Simulation summary

Cs2PdH6 (Fm-3m) was studied in DFT (PBEsol), where its Poisson's ratio (Voigt–Reuss–Hill average) equals 0.318, its polycrystalline longitudinal sound velocity equals 2.402 km/s, its S-wave velocity of the polycrystalline material equals 1.240 km/s and its elastic Debye temperature θD equals 153.7 K.
Al2 Mg1 O6 Pb1 (R3) was studied in optPBE-vdW, where its volume equals 10.4 A^3/atom.
Within DFT (PBEsol), FePd7 (Fm-3m) is found to have a bulk modulus K of 202 GPa.
MnFe3N4 (P-43m) was studied in AM05, where its volume equals 9.2 A^3/atom.
WNi4 (I4/m) (+1.2% uniaxial strain along [110]) was studied in DFT (PBEsol), where its average DOS within approximately ±0.2 eV of the Fermi level equals 0.911 states/eV per atom, its elastic strain energy equals 1.134 meV atom⁻¹ and its uniaxial stress (+ tensile, − compressive) equals 2.885 GPa.
Mo2 N1 Zn1 (P63/mmc) was studied in MS0, where its heat of formation equals -0.06 eV/atom.
K1 Te3 (C2/m) was studied in DFT-LDA, where its volume equals 37.9 A^3/atom.
C8H10FNO (P-1) was studied in r2SCAN+D3(BJ)-ATM, where its computed minimum direct energy gap equals 3.197 eV.